Calculated properties

| crystal | symmetry | case | theory | frequency at which the normalised accumulated lattice thermal conductivity for 100 nm crystallites reaches 50% [1/cm] | frequency at which the normalised accumulated lattice thermal conductivity for 100 nm crystallites reaches 90% [1/cm] |
|---|---|---|---|---|---|
| tetragonal LiGeBO4 | #82 | at 600 K | r2SCAN | 111 | 253 |
| orthorhombic Lu2GeO5 | #62 | at 600 K | r2SCAN | 66 | 232 |
| Ba2ZnGe2O7 | P-421m | at 300 K | r2SCAN | 47 | 316 |
| cubic tin disulfide | #227 | at 600 K | r2SCAN | 49 | 155 |
| monoclinic Cr2FeSeS3 | #8 | at 600 K | r2SCAN | 66 | 168 |
| monoclinic In2CaBa2P4 | #12 | at 300 K | r2SCAN+rVV10 | 53 | 156 |
| monoclinic RuInSr2O6 | #14 | at 600 K | r2SCAN | 67 | 349 |
| orthorhombic In2BaTe4 | #66 | at 300 K | r2SCAN+rVV10 | 32 | 83 |
| hexagonal BaAs | #189 | at 300 K | r2SCAN+rVV10 | 50 | 98 |
| monoclinic Ru3SrO9 | #11 | at 600 K | r2SCAN | 84 | 237 |
| rhombohedral Nb3ZrO6 | #148 | at 600 K | r2SCAN | 72 | 189 |
| rhombohedral calcium zirconate | #148 | at 300 K | r2SCAN | 96 | 242 |
| orthorhombic Al2Sr5As6 | #55 | at 300 K | r2SCAN+rVV10 | 58 | 129 |
| monoclinic Cr5CsSe8 | #12 | at 600 K | r2SCAN | 67 | 128 |
| rhombohedral ScAuO2 | #166 | at 300 K | r2SCAN | 113 | 296 |
| hexagonal GaSr6N5 | #193 | at 300 K | r2SCAN | 61 | 146 |
| rhombohedral Cr8GaZn3S16 | #160 | at 600 K | r2SCAN | 74 | 168 |
| trigonal Al2InF9 | #150 | at 600 K | r2SCAN | 77 | 391 |
| monoclinic AgYCaSe3 | #11 | at 300 K | r2SCAN | 40 | 168 |
| monoclinic GaScLa2O6 | #14 | at 600 K | r2SCAN | 60 | 272 |
| cubic NiMg6O8 | #225 | at 300 K | r2SCAN+U | 167 | 418 |
| cubic RhZrAs | #216 | at 600 K | r2SCAN | 110 | 173 |
| Tb2Te4O11 | C2/c | at 300 K | r2SCAN | 49 | 187 |
| barium tetragermanate-type BaSi4O9 | #150 | at 600 K | r2SCAN | 139 | 466 |
| PbMnO(BO3) | Pnma | at 300 K | r2SCAN+U | 51 | 268 |
| monoclinic CdSrB2O5 | #15 | at 300 K | r2SCAN | 53 | 136 |
| orthorhombic Co2ZnCdF8 | #65 | at 300 K | r2SCAN+U | 82 | 221 |
| tetragonal AgCsF3 | #140 | at 300 K | r2SCAN | 61 | 293 |
| orthorhombic Sn2MgO5 | #63 | at 600 K | r2SCAN | 82 | 326 |
| orthorhombic SnZnSbAs | #24 | at 600 K | r2SCAN+rVV10 | 46 | 100 |
| double perovskite PtZnLa2O6 | - | at 300 K | r2SCAN | 62 | 188 |
| orthorhombic IrCa3N3 | #63 | at 600 K | r2SCAN | 73 | 233 |